DFT results

[DFT-r2SCAN] ordered Al₀.₂₅Ga₀.₇₅P₀.₅As₀.₅ (P3m1, trigonal), pressure: 4 GPa: calculated smallest direct gap = 1.441 eV
[DFT-r2SCAN] Mo1 Re2 S5 Se1 (Cm, monoclinic): calculated smallest direct gap = 0.627 eV
[DFT-HSE06] ordered Ga₀.₁₂₅Al₀.₈₇₅N (Cmmm, orthorhombic), +1% biaxial strain parallel to (001): calculated smallest direct gap = 5.050 eV
[DFT-r2SCAN] ordered In₀.₈Ga₀.₂P₀.₈As₀.₂ (I4̄m2, tetragonal): calculated smallest direct gap = 0.879 eV
[DFT-HSE06] ordered Ga₀.₅In₀.₅S (R3m, rhombohedral), in the ScInS₂ lattice (remark: doubtful: a control may not isolate what it is meant to, or may not be quite as described): calculated smallest direct gap = 1.472 eV
[AM05] cubic double perovskite Sr₂AlNbO₆: calculated smallest direct gap = 3.005 eV
[DFT-PBEsol] Ca1 Hf2 O6 Pb1 (Imm2, orthorhombic), +2% biaxial strain parallel to (100): calculated smallest direct gap = 3.299 eV
[DFT-HSE06] Cd2 O4 Si1 (C2/m, monoclinic): calculated smallest direct gap = 2.442 eV